First-principles data

formula, space group, method, volume [Å³ per atom]
SrPtSi, P213, DFT (PBE), 23.4